Relaxed structures from a DFT study of In substituting for Cu at the (211) twin boundary in θ-CuAl2

They can include metastable forms and reference structures, such as a clean host or a free molecule. Learned potentials proposed many of the starting structures, and made any amorphous part.

A periodic cell (Al96Cu47In), relaxed in r2SCAN with the first 24 atoms held:
144
Lattice="6.8402 -4.8015 0 1.689 9.603 0 0 0 28.1067" pbc="T T T"
Cu 1.464 2.077 0.713
Cu 2.308 6.878 0.713
Al 4.456 -0.753 1.02
Al 5.3 4.048 1.02
Al 5.98 -3.622 1.318
Al 6.825 1.18 1.318
Al 1.536 -0.371 1.495
Al 2.381 4.43 1.495
Al 3.8 1.877 1.702
Al 4.644 6.678 1.702
Cu 6.787 -1.255 1.821
Cu 7.631 3.546 1.821
Cu 1.587 2.341 26.371
Cu 2.431 7.142 26.371
Al 5.429 0.671 26.752
Al 6.273 5.473 26.752
Al 0.71 0.084 27.033
Al 1.554 4.885 27.033
Al 2.979 -1.721 27.088
Al 3.823 3.08 27.088
Al 6.177 -1.979 27.387
Al 7.022 2.823 27.387
Cu 3.087 0.707 27.653
Cu 3.932 5.509 27.653
Cu 5.325 0.294 3.05
Cu 6.169 5.096 3.05
Al 1.452 2.051 3.257
Al 2.297 6.854 3.258
Al 5.307 -2.191 3.698
Al 3.007 -0.574 3.666
Al 6.152 2.611 3.698
Al 3.852 4.228 3.665
Al 7.634 -0.088 3.991
Al 8.477 4.713 3.994
Cu 3.802 1.756 4.226
Cu 4.647 6.559 4.228
Cu 2.292 3.216 5.381
Cu 3.137 8.019 5.385
Al 5.295 0.224 5.595
Al 6.142 5.029 5.596
Al 6.799 -2.431 5.911
Al 7.644 2.373 5.911
Al 2.304 0.751 6.035
Al 3.147 5.552 6.034
Al 3.805 -1.892 6.328
Al 4.65 2.91 6.32
Cu 7.641 -0.104 6.533
Cu 8.485 4.698 6.539
Cu 5.298 -3.431 7.707
Cu 6.143 1.372 7.697
Al 2.29 3.155 7.927
Al 3.136 7.958 7.932
Al 4.641 5.315 8.249
Al 6.127 -1.103 8.316
Al 3.8 0.514 8.251
Al 6.97 3.695 8.316
Al 0.807 1.029 8.656
Al 1.652 5.823 8.652
Cu 3.791 -1.952 8.871
Cu 4.634 2.85 8.858
Cu 2.3 -0.502 10.066
Cu 3.144 4.295 10.064
Al 5.281 -3.464 10.233
Al 6.128 1.32 10.214
Al 0.798 3.435 10.51
Al 1.67 8.231 10.488
Al 3.142 1.827 10.659
Al 4.029 6.618 10.685
Al 4.634 -0.756 10.99
Al 5.458 4.031 10.983
Cu 0.797 0.965 11.201
Cu 1.638 5.729 11.206
Cu 6.974 2.505 12.209
Cu 6.102 -2.282 12.271
Al 2.318 -0.531 12.637
Al 3.072 4.133 12.66
Al 7.715 4.85 12.804
Al 4.669 1.716 12.876
Al 6.987 -0.054 12.952
Al 5.534 6.582 13.001
Al 2.583 6.841 13.138
Al 1.496 2.003 13.32
Cu 4.636 -0.679 13.584
Cu 5.387 4.132 13.559
Cu 6.268 -2.101 14.731
In 7.063 2.615 14.728
Al 3.263 0.769 15.049
Al 4.071 5.584 15.084
Al 2.808 8.383 15.283
Al 1.731 3.625 15.399
Al 7.045 5.296 15.526
Al 6.122 0.174 15.651
Al 3.934 -1.858 15.765
Al 4.584 2.931 15.82
Cu 0.934 1.226 15.878
Cu 1.786 6.054 16.056
Cu 2.402 -0.277 17.139
Cu 3.234 4.53 17.177
Al 6.271 -2.088 17.346
Al 7.122 2.771 17.544
Al 5.579 5.366 17.731
Al 4.692 0.594 17.791
Al 2.38 2.197 17.793
Al 3.248 7.023 17.84
Al 0.091 0.101 18.083
Al 0.892 4.858 18.133
Cu 3.911 -1.758 18.311
Cu 4.741 3.052 18.339
Cu 5.414 -3.21 19.488
Cu 6.23 1.577 19.541
Al 2.409 -0.22 19.696
Al 3.251 4.588 19.719
Al 0.91 2.441 20.022
Al 5.391 -0.754 20.147
Al 6.242 4.069 20.147
Al 1.745 7.239 20.057
Al 4.75 6.707 20.435
Al 3.886 1.899 20.452
Cu 0.066 0.121 20.649
Cu 0.904 4.911 20.667
Cu 2.404 3.442 21.824
Cu 3.253 8.249 21.815
Al 5.413 -3.135 22.041
Al 6.255 1.665 22.064
Al 3.907 -0.498 22.376
Al 1.578 1.117 22.433
Al 4.749 4.304 22.376
Al 2.423 5.919 22.44
Al 6.897 -1.009 22.785
Al 7.746 3.8 22.775
Cu 3.911 1.973 22.989
Cu 4.758 6.774 22.978
Cu 5.399 0.531 24.186
Cu 6.245 5.334 24.18
Al 2.416 3.503 24.343
Al 3.261 8.303 24.338
Al 6.892 -3.392 24.617
Al 7.736 1.41 24.618
Al 4.528 -1.796 24.826
Al 5.373 3.008 24.829
Al 3.068 0.8 25.1
Al 3.916 5.605 25.099
Cu 6.907 -0.911 25.322
Cu 7.752 3.892 25.319

A periodic cell (Al96Cu47In), relaxed in r2SCAN with the first 24 atoms held:
144
Lattice="6.8402 -4.8015 0 1.689 9.603 0 0 0 28.1067" pbc="T T T"
Cu 1.464 2.077 0.713
Cu 2.308 6.878 0.713
Al 4.456 -0.753 1.02
Al 5.3 4.048 1.02
Al 5.98 -3.622 1.318
Al 6.825 1.18 1.318
Al 1.536 -0.371 1.495
Al 2.381 4.43 1.495
Al 3.8 1.877 1.702
Al 4.644 6.678 1.702
Cu 6.787 -1.255 1.821
Cu 7.631 3.546 1.821
Cu 1.587 2.341 26.371
Cu 2.431 7.142 26.371
Al 5.429 0.671 26.752
Al 6.273 5.473 26.752
Al 0.71 0.084 27.033
Al 1.554 4.885 27.033
Al 2.979 -1.721 27.088
Al 3.823 3.08 27.088
Al 6.177 -1.979 27.387
Al 7.022 2.823 27.387
Cu 3.087 0.707 27.653
Cu 3.932 5.509 27.653
Cu 5.317 0.279 3.046
Cu 6.162 5.083 3.049
Al 1.437 2.027 3.248
Al 2.285 6.83 3.253
Al 5.294 -2.206 3.696
Al 2.992 -0.607 3.669
Al 6.137 2.594 3.693
Al 3.84 4.198 3.665
Al 7.622 -0.113 3.99
Al 8.466 4.688 4
Cu 3.783 1.722 4.22
Cu 4.632 6.529 4.226
Cu 2.265 3.171 5.37
Cu 3.111 7.974 5.384
Al 5.269 0.168 5.576
Al 6.115 4.986 5.591
Al 6.77 -2.492 5.916
Al 7.619 2.311 5.905
Al 2.264 0.705 6.024
Al 3.116 5.508 6.021
Al 3.774 -1.945 6.337
Al 4.625 2.857 6.299
Cu 7.608 -0.167 6.526
Cu 8.447 4.637 6.54
Cu 5.259 -3.496 7.715
Cu 6.105 1.289 7.684
Al 2.227 3.068 7.903
Al 3.095 7.885 7.932
Al 3.744 0.413 8.222
Al 4.599 5.253 8.236
Al 6.086 -1.177 8.315
Al 6.937 3.618 8.299
Al 1.607 5.76 8.647
Al 0.75 0.944 8.676
Cu 4.574 2.748 8.801
Cu 3.746 -2.028 8.888
Cu 3.084 4.224 10.002
Cu 2.233 -0.611 10.086
Al 6.107 1.226 10.209
Al 5.239 -3.538 10.269
Al 3.013 1.746 10.539
Al 0.703 3.342 10.526
Al 1.584 8.136 10.529
Al 5.488 3.9 10.779
Al 3.984 6.512 10.75
Al 4.603 -0.882 11.003
Cu 0.72 0.854 11.233
Cu 1.599 5.679 11.217
Cu 6.91 2.398 12.336
Cu 6.039 -2.439 12.374
Al 2.818 3.896 12.453
Al 4.577 1.474 12.615
Al 2.253 -0.647 12.66
Al 6.94 -0.141 12.931
Al 7.962 4.61 13.045
Al 5.437 6.695 13.089
Al 1.41 1.875 13.413
Al 2.348 6.683 13.368
Cu 4.612 -0.69 13.63
In 5.245 4.03 13.566
Cu 6.333 -1.938 14.817
Cu 7.176 2.893 14.851
Al 3.345 0.881 15.07
Al 1.878 3.724 15.313
Al 4.147 5.817 15.305
Al 2.698 8.515 15.349
Al 6.272 0.492 15.562
Al 7.218 5.323 15.673
Al 4.027 -1.724 15.829
Cu 1.042 1.392 15.946
Cu 1.81 6.156 15.94
Al 4.803 2.933 15.993
Cu 2.467 -0.184 17.148
Cu 3.271 4.61 17.199
Al 6.341 -1.937 17.377
Al 7.186 2.872 17.407
Al 4.785 0.658 17.781
Al 2.461 2.299 17.819
Al 5.608 5.462 17.78
Al 3.295 7.115 17.818
Al 0.165 0.199 18.108
Al 0.964 4.993 18.112
Cu 3.964 -1.661 18.343
Cu 4.799 3.147 18.405
Cu 5.465 -3.124 19.499
Cu 6.309 1.673 19.523
Al 2.46 -0.146 19.712
Al 3.29 4.668 19.741
Al 0.956 2.517 20.033
Al 1.8 7.311 20.034
Al 5.449 -0.662 20.162
Al 6.298 4.146 20.176
Al 4.796 6.784 20.444
Al 3.939 1.968 20.458
Cu 0.112 0.186 20.649
Cu 0.95 4.984 20.667
Cu 2.44 3.505 21.835
Cu 3.288 8.307 21.822
Al 5.447 -3.084 22.053
Al 6.293 1.718 22.067
Al 3.937 -0.454 22.382
Al 1.607 1.175 22.438
Al 4.78 4.351 22.386
Al 2.456 5.98 22.441
Al 6.928 -0.957 22.78
Al 7.779 3.853 22.775
Cu 3.94 2.017 22.988
Cu 4.788 6.82 22.986
Cu 5.418 0.563 24.188
Cu 6.264 5.367 24.186
Al 2.433 3.527 24.355
Al 3.277 8.329 24.35
Al 6.907 -3.375 24.615
Al 7.749 1.427 24.616
Al 4.543 -1.765 24.836
Al 5.387 3.037 24.837
Al 3.085 0.828 25.095
Al 3.932 5.63 25.094
Cu 6.916 -0.896 25.321
Cu 7.761 3.906 25.32

A periodic cell (Al96Cu47In), relaxed in r2SCAN with the first 24 atoms held:
144
Lattice="6.8402 -4.8015 0 1.689 9.603 0 0 0 28.1067" pbc="T T T"
Cu 1.464 2.077 0.713
Cu 2.308 6.878 0.713
Al 4.456 -0.753 1.02
Al 5.3 4.048 1.02
Al 5.98 -3.622 1.318
Al 6.825 1.18 1.318
Al 1.536 -0.371 1.495
Al 2.381 4.43 1.495
Al 3.8 1.877 1.702
Al 4.644 6.678 1.702
Cu 6.787 -1.255 1.821
Cu 7.631 3.546 1.821
Cu 1.587 2.341 26.371
Cu 2.431 7.142 26.371
Al 5.429 0.671 26.752
Al 6.273 5.473 26.752
Al 0.71 0.084 27.033
Al 1.554 4.885 27.033
Al 2.979 -1.721 27.088
Al 3.823 3.08 27.088
Al 6.177 -1.979 27.387
Al 7.022 2.823 27.387
Cu 3.087 0.707 27.653
Cu 3.932 5.509 27.653
Cu 5.324 0.287 3.051
Cu 6.168 5.088 3.051
Al 1.449 2.04 3.256
Al 2.293 6.841 3.256
Al 5.304 -2.199 3.699
Al 3.003 -0.589 3.666
Al 6.15 2.603 3.7
Al 3.847 4.213 3.667
Al 7.632 -0.101 3.998
Al 8.477 4.7 3.996
Cu 3.799 1.741 4.227
Cu 4.643 6.542 4.227
Cu 2.287 3.193 5.385
Cu 3.132 7.996 5.384
Al 5.289 0.201 5.593
Al 6.136 5.001 5.594
Al 6.791 -2.461 5.912
Al 7.638 2.34 5.914
Al 2.297 0.726 6.033
Al 3.14 5.528 6.034
Al 3.802 -1.922 6.328
Al 4.646 2.884 6.325
Cu 7.63 -0.139 6.54
Cu 8.479 4.666 6.539
Cu 5.293 -3.47 7.708
Cu 6.133 1.333 7.705
Al 2.279 3.111 7.93
Al 3.126 7.915 7.927
Al 3.791 0.465 8.246
Al 4.632 5.277 8.248
Al 6.12 -1.146 8.327
Al 6.963 3.66 8.319
Al 1.64 5.789 8.649
Al 0.798 0.979 8.665
Cu 3.783 -2.003 8.867
Cu 4.626 2.811 8.862
Cu 2.29 -0.561 10.056
Cu 3.134 4.253 10.058
Al 5.297 -3.51 10.244
Al 6.107 1.283 10.229
Al 0.795 3.364 10.513
Al 1.631 8.177 10.513
Al 3.153 1.768 10.657
Al 3.986 6.575 10.686
Al 4.634 -0.843 10.977
Al 5.483 3.991 10.975
Cu 0.792 0.873 11.223
Cu 1.602 5.691 11.176
Cu 6.147 -2.377 12.325
Cu 6.933 2.441 12.285
Al 2.254 -0.725 12.623
Al 3.164 4.211 12.605
Al 6.917 -0.071 12.889
Al 4.681 1.709 12.908
Al 5.571 6.473 12.894
Al 7.852 4.678 12.952
Al 1.693 2.044 13.153
Al 2.304 6.722 13.247
Cu 4.561 -0.75 13.499
Cu 5.449 4.068 13.548
Cu 7.158 2.77 14.743
Cu 6.252 -1.826 14.752
Al 3.412 0.73 15.035
Al 4.062 5.589 15.012
Al 1.836 3.803 15.162
Al 2.879 8.194 15.247
Al 6.753 5.125 15.448
Al 6.252 0.481 15.574
Al 4.755 2.947 15.736
Al 3.944 -1.883 15.768
In 0.803 1.218 15.755
Cu 1.776 6.128 15.961
Cu 2.397 -0.235 17.126
Cu 3.233 4.535 17.095
Al 7.094 2.811 17.325
Al 6.2 -1.865 17.44
Al 4.707 0.633 17.741
Al 5.551 5.43 17.771
Al 3.236 7.042 17.822
Al 2.437 2.279 17.87
Al 0.95 4.961 18.098
Al 0.028 0.052 18.219
Cu 3.881 -1.712 18.323
Cu 4.767 3.098 18.301
Cu 5.408 -3.161 19.504
Cu 6.261 1.641 19.487
Al 2.406 -0.17 19.703
Al 3.263 4.618 19.685
Al 0.896 2.478 20.034
Al 1.751 7.284 20.038
Al 5.394 -0.689 20.138
Al 6.243 4.103 20.139
Al 3.913 1.941 20.431
Al 4.74 6.741 20.436
Cu 0.915 4.956 20.641
Cu 0.061 0.159 20.692
Cu 2.415 3.479 21.808
Cu 3.259 8.278 21.824
Al 6.26 1.693 22.039
Al 5.413 -3.099 22.057
Al 3.914 -0.477 22.375
Al 1.587 1.153 22.44
Al 4.758 4.327 22.375
Al 2.427 5.949 22.43
Al 6.909 -0.973 22.772
Al 7.744 3.819 22.785
Cu 3.919 1.995 22.973
Cu 4.76 6.793 22.98
Cu 5.405 0.55 24.18
Cu 6.247 5.351 24.186
Al 2.417 3.513 24.339
Al 3.265 8.315 24.347
Al 6.894 -3.383 24.618
Al 7.74 1.417 24.615
Al 4.532 -1.779 24.824
Al 5.376 3.021 24.824
Al 3.076 0.816 25.094
Al 3.917 5.614 25.096
Cu 6.909 -0.902 25.319
Cu 7.753 3.899 25.32

A periodic cell (Al96Cu47In), relaxed in r2SCAN with the first 24 atoms held:
144
Lattice="6.8402 -4.8015 0 1.689 9.603 0 0 0 28.1067" pbc="T T T"
Cu 1.464 2.077 0.713
Cu 2.308 6.878 0.713
Al 4.456 -0.753 1.02
Al 5.3 4.048 1.02
Al 5.98 -3.622 1.318
Al 6.825 1.18 1.318
Al 1.536 -0.371 1.495
Al 2.381 4.43 1.495
Al 3.8 1.877 1.702
Al 4.644 6.678 1.702
Cu 6.787 -1.255 1.821
Cu 7.631 3.546 1.821
Cu 1.587 2.341 26.371
Cu 2.431 7.142 26.371
Al 5.429 0.671 26.752
Al 6.273 5.473 26.752
Al 0.71 0.084 27.033
Al 1.554 4.885 27.033
Al 2.979 -1.721 27.088
Al 3.823 3.08 27.088
Al 6.177 -1.979 27.387
Al 7.022 2.823 27.387
Cu 3.087 0.707 27.653
Cu 3.932 5.509 27.653
Cu 5.325 0.291 3.048
Cu 6.17 5.093 3.05
Al 1.451 2.046 3.256
Al 2.297 6.851 3.26
Al 5.307 -2.194 3.7
Al 3.005 -0.581 3.668
Al 6.151 2.609 3.697
Al 3.851 4.223 3.668
Al 7.638 -0.097 3.989
Al 8.479 4.707 3.998
Cu 3.801 1.75 4.223
Cu 4.648 6.553 4.229
Cu 2.291 3.203 5.383
Cu 3.138 8.011 5.39
Al 5.293 0.207 5.58
Al 6.144 5.022 5.597
Al 6.798 -2.447 5.912
Al 7.652 2.365 5.904
Al 2.303 0.741 6.037
Al 3.149 5.541 6.033
Al 3.805 -1.906 6.334
Al 4.644 2.908 6.317
Cu 7.644 -0.12 6.53
Cu 8.485 4.687 6.551
Cu 5.298 -3.447 7.719
Cu 6.138 1.364 7.651
Al 2.279 3.138 7.933
Al 3.146 7.946 7.936
Al 6.127 -1.126 8.31
Al 3.791 0.496 8.251
Al 6.961 3.678 8.33
Al 4.628 5.313 8.254
Al 0.809 1.008 8.686
Al 1.651 5.825 8.659
Cu 3.791 -1.966 8.881
Cu 4.633 2.839 8.862
Cu 2.312 -0.516 10.094
Al 6.086 1.187 10.081
Cu 3.108 4.277 10.058
Al 5.313 -3.454 10.255
Al 0.775 3.405 10.529
Al 1.694 8.253 10.471
Al 3.139 1.809 10.657
Al 4.012 6.627 10.728
Al 5.414 4.158 10.916
Al 4.623 -0.794 11.042
Cu 0.786 0.912 11.272
Cu 1.647 5.721 11.255
Cu 6.106 -2.32 12.317
In 6.815 2.361 12.429
Al 3.127 4.164 12.631
Al 2.307 -0.607 12.693
Al 5.554 6.549 13.044
Al 4.294 1.734 13.098
Al 7.887 4.875 13.142
Al 7.226 -0.326 13.154
Al 2.59 6.777 13.343
Al 1.521 1.971 13.403
Cu 4.659 -0.664 13.624
Cu 5.394 4.13 13.644
Cu 6.195 -2.138 14.795
Cu 7.118 2.872 14.92
Al 3.242 0.741 15.2
Al 4.123 5.577 15.169
Al 2.607 8.436 15.394
Al 6.153 0.426 15.539
Al 1.634 3.612 15.539
Al 6.996 5.214 15.683
Al 3.903 -1.857 15.802
Al 4.74 2.942 15.808
Cu 0.907 1.26 15.948
Cu 1.759 6.07 15.876
Cu 2.361 -0.29 17.184
Cu 3.209 4.523 17.162
Al 6.236 -2.028 17.368
Al 7.101 2.772 17.401
Al 4.715 0.582 17.759
Al 2.393 2.195 17.838
Al 5.504 5.397 17.824
Al 3.215 7.005 17.802
Al 0.064 0.11 18.13
Al 0.902 4.913 18.097
Cu 3.897 -1.735 18.341
Cu 4.733 3.056 18.342
Cu 5.402 -3.192 19.511
Cu 6.247 1.6 19.497
Al 2.403 -0.203 19.723
Al 3.237 4.594 19.708
Al 0.895 2.454 20.036
Al 1.744 7.256 20.025
Al 5.39 -0.727 20.153
Al 6.239 4.066 20.156
Al 3.893 1.913 20.447
Al 4.734 6.711 20.444
Cu 0.054 0.128 20.662
Cu 0.9 4.927 20.652
Cu 2.4 3.456 21.821
Cu 3.244 8.253 21.819
Al 6.252 1.673 22.046
Al 5.409 -3.125 22.053
Al 3.901 -0.489 22.381
Al 1.575 1.127 22.434
Al 4.745 4.311 22.382
Al 2.416 5.928 22.434
Al 6.895 -0.995 22.779
Al 7.737 3.804 22.779
Cu 3.91 1.981 22.983
Cu 4.754 6.781 22.981
Cu 5.399 0.539 24.184
Cu 6.242 5.34 24.184
Al 2.415 3.508 24.341
Al 3.259 8.309 24.34
Al 6.891 -3.389 24.619
Al 7.734 1.412 24.619
Al 4.527 -1.79 24.828
Al 5.372 3.011 24.828
Al 3.07 0.805 25.098
Al 3.914 5.608 25.098
Cu 6.906 -0.908 25.32
Cu 7.751 3.894 25.32

A periodic cell (Al96Cu47In), relaxed in r2SCAN with the first 24 atoms held:
144
Lattice="6.8402 -4.8015 0 1.689 9.603 0 0 0 28.1067" pbc="T T T"
Cu 1.464 2.077 0.713
Cu 2.308 6.878 0.713
Al 4.456 -0.753 1.02
Al 5.3 4.048 1.02
Al 5.98 -3.622 1.318
Al 6.825 1.18 1.318
Al 1.536 -0.371 1.495
Al 2.381 4.43 1.495
Al 3.8 1.877 1.702
Al 4.644 6.678 1.702
Cu 6.787 -1.255 1.821
Cu 7.631 3.546 1.821
Cu 1.587 2.341 26.371
Cu 2.431 7.142 26.371
Al 5.429 0.671 26.752
Al 6.273 5.473 26.752
Al 0.71 0.084 27.033
Al 1.554 4.885 27.033
Al 2.979 -1.721 27.088
Al 3.823 3.08 27.088
Al 6.177 -1.979 27.387
Al 7.022 2.823 27.387
Cu 3.087 0.707 27.653
Cu 3.932 5.509 27.653
Cu 6.169 5.094 3.047
Cu 5.327 0.292 3.052
Al 1.455 2.053 3.258
Al 2.297 6.849 3.254
Al 5.309 -2.193 3.698
Al 3.01 -0.578 3.66
Al 6.151 2.609 3.697
Al 3.853 4.226 3.667
Al 7.637 -0.093 3.996
Al 8.48 4.707 3.981
Cu 3.805 1.757 4.227
Cu 4.649 6.555 4.223
Cu 2.299 3.216 5.392
Cu 3.138 8.007 5.377
Al 5.307 0.231 5.599
Al 6.135 5.027 5.59
Al 6.804 -2.428 5.903
Al 7.643 2.361 5.907
Al 2.315 0.738 6.011
Al 3.164 5.547 6.043
Al 3.808 -1.889 6.316
Al 4.655 2.913 6.331
Cu 7.654 -0.099 6.544
Cu 8.469 4.677 6.508
Cu 5.298 -3.43 7.705
Cu 6.155 1.379 7.711
Al 3.133 7.95 7.932
Al 2.321 3.189 7.961
Al 6.108 -1.099 8.289
Al 3.795 0.543 8.254
Al 6.977 3.715 8.325
Al 4.634 5.333 8.289
Al 0.847 1.048 8.47
Al 1.673 5.819 8.678
Cu 3.787 -1.927 8.848
Cu 4.665 2.877 8.873
Cu 2.343 -0.543 10.083
Cu 3.161 4.292 10.133
Al 5.137 -3.415 10.235
Al 6.183 1.371 10.258
Al 0.729 3.659 10.489
Al 1.623 8.086 10.485
Al 3.439 1.855 10.767
Al 4.048 6.625 10.794
Al 4.654 -0.724 11.04
Al 5.51 4.039 11.062
In 0.842 0.995 11.23
Cu 1.688 5.755 11.314
Cu 6.125 -2.221 12.339
Cu 6.976 2.508 12.352
Al 3.134 4.149 12.727
Al 2.359 -0.776 12.86
Al 7.064 -0.036 13.084
Al 4.759 1.76 13.146
Al 5.646 6.52 13.08
Al 7.864 4.675 13.209
Al 2.351 6.793 13.411
Al 1.586 2.061 13.552
Cu 4.663 -0.665 13.657
Cu 5.453 4.129 13.652
Cu 6.206 -2.121 14.811
Cu 7.039 2.712 14.825
Al 4.077 5.582 15.124
Al 3.275 0.751 15.171
Al 2.537 8.418 15.474
Al 6.121 0.386 15.61
Al 1.604 3.662 15.574
Al 6.97 5.174 15.665
Al 3.883 -1.872 15.801
Al 4.721 2.962 15.818
Cu 0.906 1.251 15.942
Cu 1.74 6.078 15.933
Cu 2.362 -0.284 17.18
Cu 3.209 4.531 17.174
Al 6.227 -2.046 17.373
Al 7.068 2.76 17.377
Al 4.682 0.589 17.793
Al 2.381 2.197 17.843
Al 5.507 5.392 17.814
Al 3.217 7.004 17.83
Al 0.05 0.09 18.124
Al 0.891 4.904 18.124
Cu 3.889 -1.742 18.345
Cu 4.726 3.06 18.353
Cu 5.4 -3.201 19.508
Cu 6.241 1.601 19.508
Al 2.396 -0.209 19.721
Al 3.236 4.598 19.719
Al 0.892 2.45 20.042
Al 1.736 7.254 20.038
Al 5.387 -0.734 20.157
Al 6.233 4.066 20.16
Al 3.887 1.911 20.453
Al 4.734 6.712 20.452
Cu 0.052 0.123 20.664
Cu 0.895 4.926 20.662
Cu 2.397 3.454 21.826
Cu 3.243 8.253 21.824
Al 5.406 -3.129 22.053
Al 6.25 1.675 22.052
Al 3.898 -0.49 22.385
Al 1.573 1.126 22.437
Al 4.742 4.312 22.385
Al 2.417 5.928 22.438
Al 6.892 -0.998 22.782
Al 7.738 3.803 22.783
Cu 3.909 1.981 22.987
Cu 4.754 6.782 22.987
Cu 5.397 0.538 24.185
Cu 6.242 5.339 24.187
Al 2.413 3.508 24.344
Al 3.258 8.31 24.343
Al 6.89 -3.39 24.62
Al 7.734 1.412 24.621
Al 4.527 -1.79 24.83
Al 5.372 3.012 24.831
Al 3.068 0.804 25.1
Al 3.913 5.607 25.1
Cu 6.905 -0.908 25.321
Cu 7.75 3.894 25.321

A periodic cell (Al96Cu47In), relaxed in r2SCAN with the first 24 atoms held:
144
Lattice="6.8402 -4.8015 0 1.689 9.603 0 0 0 28.1067" pbc="T T T"
Cu 1.464 2.077 0.713
Cu 2.308 6.878 0.713
Al 4.456 -0.753 1.02
Al 5.3 4.048 1.02
Al 5.98 -3.622 1.318
Al 6.825 1.18 1.318
Al 1.536 -0.371 1.495
Al 2.381 4.43 1.495
Al 3.8 1.877 1.702
Al 4.644 6.678 1.702
Cu 6.787 -1.255 1.821
Cu 7.631 3.546 1.821
Cu 1.587 2.341 26.371
Cu 2.431 7.142 26.371
Al 5.429 0.671 26.752
Al 6.273 5.473 26.752
Al 0.71 0.084 27.033
Al 1.554 4.885 27.033
Al 2.979 -1.721 27.088
Al 3.823 3.08 27.088
Al 6.177 -1.979 27.387
Al 7.022 2.823 27.387
Cu 3.087 0.707 27.653
Cu 3.932 5.509 27.653
Cu 5.324 0.29 3.05
Cu 6.168 5.093 3.049
Al 1.45 2.046 3.255
Al 2.295 6.848 3.255
Al 5.304 -2.194 3.696
Al 3.005 -0.581 3.665
Al 6.148 2.608 3.695
Al 3.849 4.221 3.665
Al 7.633 -0.095 3.992
Al 8.477 4.707 3.992
Cu 3.8 1.75 4.224
Cu 4.644 6.55 4.224
Cu 2.289 3.205 5.38
Cu 3.134 8.006 5.381
Al 5.292 0.214 5.591
Al 6.136 5.013 5.59
Al 6.797 -2.447 5.905
Al 7.639 2.355 5.904
Al 2.299 0.738 6.03
Al 3.144 5.54 6.033
Al 3.803 -1.906 6.319
Al 4.645 2.898 6.322
Cu 7.636 -0.12 6.533
Cu 8.48 4.679 6.533
Cu 5.295 -3.45 7.694
Cu 6.137 1.353 7.694
Al 2.283 3.134 7.924
Al 3.131 7.931 7.922
Al 3.794 0.491 8.244
Al 6.121 -1.125 8.31
Al 6.961 3.677 8.312
Al 4.638 5.293 8.251
Al 0.805 0.999 8.645
Al 1.644 5.804 8.649
Cu 3.787 -1.978 8.853
Cu 4.624 2.826 8.857
Cu 2.302 -0.538 10.052
Cu 3.136 4.269 10.063
Al 5.288 -3.497 10.215
Al 6.121 1.308 10.216
Al 0.804 3.392 10.486
Al 1.647 8.194 10.491
Al 3.158 1.79 10.683
Al 4 6.597 10.683
Al 4.635 -0.805 10.971
Al 5.47 4.007 10.962
Cu 0.794 0.899 11.182
Cu 1.628 5.721 11.188
Cu 6.141 -2.339 12.251
Cu 6.941 2.469 12.258
Al 2.276 -0.697 12.63
Al 3.086 4.131 12.624
Al 6.941 -0.066 12.861
Al 4.699 1.714 12.928
Al 7.836 4.72 12.902
Al 5.615 6.525 12.881
Al 1.534 1.926 13.251
Al 2.322 6.803 13.26
Cu 4.607 -0.707 13.535
Cu 5.448 4.095 13.508
Cu 6.218 -2.073 14.706
Cu 7.13 2.818 14.702
Al 4.1 5.617 14.847
Al 3.268 0.775 15.006
Al 1.658 3.688 15.122
Al 2.615 8.482 15.286
Al 6.179 0.393 15.473
Al 7.027 5.217 15.469
Al 4.845 2.871 15.648
Al 3.893 -1.878 15.707
Cu 0.958 1.33 15.829
Cu 1.741 6.139 15.818
Cu 2.419 -0.243 17.051
In 3.2 4.589 17.161
Al 6.245 -2.041 17.265
Al 7.121 2.815 17.306
Al 4.728 0.622 17.701
Al 5.759 5.446 17.739
Al 2.34 2.08 17.847
Al 3.19 7.243 17.819
Al 7.524 0.118 18.129
Al 0.094 0.153 18.057
Cu 3.916 -1.714 18.274
Cu 4.788 3.074 18.308
Cu 5.444 -3.147 19.498
Cu 6.248 1.657 19.52
Al 2.414 -0.193 19.677
Al 3.318 4.638 19.913
Al 0.908 2.49 20.038
Al 1.747 7.272 20.038
Al 5.39 -0.692 20.121
Al 6.244 4.114 20.157
Al 3.892 1.923 20.432
Al 4.783 6.78 20.419
Cu 0.073 0.146 20.639
Cu 0.912 4.952 20.658
Cu 3.262 8.278 21.812
Cu 2.392 3.45 21.851
Al 5.423 -3.111 22.045
Al 6.257 1.692 22.057
Al 3.92 -0.482 22.372
Al 1.576 1.133 22.437
Al 4.76 4.312 22.405
Al 2.426 5.951 22.446
Al 6.896 -0.983 22.782
Al 7.756 3.821 22.773
Cu 3.915 1.98 22.988
Cu 4.767 6.795 22.976
Cu 5.403 0.542 24.188
Cu 6.249 5.347 24.183
Al 3.263 8.31 24.34
Al 2.42 3.509 24.355
Al 6.893 -3.388 24.619
Al 7.736 1.415 24.621
Al 4.531 -1.784 24.826
Al 5.378 3.014 24.833
Al 3.073 0.806 25.102
Al 3.919 5.616 25.096
Cu 6.907 -0.907 25.323
Cu 7.753 3.896 25.319
